formula, space group, case, method, remark, result
4H-carborundum, -, "Se-on-C substitution (Se_C), at the h site of C, total magnetic moment 0 μ_B for q = +2 and 1 μ_B for q = +1", r²SCAN, "such barriers missed their lab check, and real ones can be far lower", "hole capture barrier Eb (classical, CCD, initial charge state q = +1) 0.78 eV"
beta-trisilicon tetranitride, -, "Ti interstitial defect (Tiᵢ), total magnetization (μB): 3 for q = +1, 2 for q = 0", HSE06, "one charge is never the lowest (negative U); the carrier changes its orbital on the way; from an extrapolated curve; such barriers missed their lab check, and real ones can be far lower", classical barrier for electron capture at charge state +1 (configuration-coordinate diagram) 0.02 eV
elemental silicon-I, -, "Be interstitial defect (Beᵢ), net magnetization 1 μB (q = +1), 0 μB (q = 0), metastable geometry for q = 0", r²SCAN, "from an extrapolated curve; such barriers missed their lab check, and real ones can be far lower", classical barrier for electron capture at charge state +1 (configuration-coordinate diagram) 0.08 eV
baddeleyite-type hafnium dioxide, -, "Na-on-Hf substitution (Na_Hf), total magnetization (μB): 0 for q = -1, 1 for q = -2", r²SCAN, "one charge is never the lowest (negative U); one vibration describes it poorly; the host also self-traps holes; from an extrapolated curve; such barriers missed their lab check, and real ones can be far lower", "hole capture barrier Eb (classical, CCD, initial charge state q = -2) 0.95 eV"
hexagonal gallium mononitride, -, "W-on-Ga substitution (W_Ga), total magnetization (μB): 1 for q = +2, 2 for q = +1", HSE06, "from an extrapolated curve; such barriers missed their lab check, and real ones can be far lower", "hole capture barrier Eb (classical, CCD, initial charge state q = +1) 0.63 eV"
InGaZnO4, P2/m, "Rh on Ga's site, with its cations ordered, net spin 1 μB at charge +1 and 2 μB at charge 0", HSE06, "from an extrapolated curve; such barriers missed their lab check, and real ones can be far lower", "hole capture barrier Eb (classical, CCD, initial charge state q = 0) 0.04 eV"
wurtzite AlN, P63mc, "N on Al's site, net spin 0 μB at charge 0 and 1 μB at charge -1, in a metastable form at charge -1", r²SCAN, "a lower electronic state was found; the carrier changes its orbital on the way; from an extrapolated curve; such barriers missed their lab check, and real ones can be far lower", classical barrier for electron capture at charge state 0 (configuration-coordinate diagram) 0.02 eV
α-quartz SiO2, P3221, "Fe on Si's site, net spin 5 μB at charge -1 and 4 μB at charge -2", DD-r2SCAN, "such barriers missed their lab check, and real ones can be far lower", "classical barrier for electron capture at charge state -1 (configuration-coordinate diagram) 0.03 eV; ΔEb for e⁻ capture (Marcus), initial charge state -1 0.02 eV"
monoclinic gallia, -, "vacancy on the O sublattice (V_O), 3-coordinate O site, mean O–Ga bond length 1.87 Å, spin-only moments 1 μB (charge +1) and 0 μB (charge 0), charge +1 in a higher-lying local minimum", r²SCAN, "one charge is never the lowest (negative U); such barriers missed their lab check, and real ones can be far lower", "classical barrier for electron capture at charge state +1 (configuration-coordinate diagram) 0.08 eV; ΔEb for e⁻ capture (Marcus), initial charge state +1 0.10 eV"